Compound  Symmetry  System  Method  Remark  Intrinsic resistivity at 300 K [μΩ cm]
ZrTa$_{2}$Mo$_{6}$ intermetallic  P$\bar{3}$1m  -  r2SCAN  -  8.3
HfCu$_{2}$Al intermetallic  Fm$\bar{3}$m  at the lattice parameters of TiCu$_{2}$Al  r2SCAN  -  10.9
Ba$_{4}$Cu intermetallic  Pm$\bar{3}$m  at the lattice parameters of Ba$_{4}$Pt  r2SCAN  doubtful  89.7
SrCuAg intermetallic  P$\bar{6}$m2  -  r2SCAN  -  8.6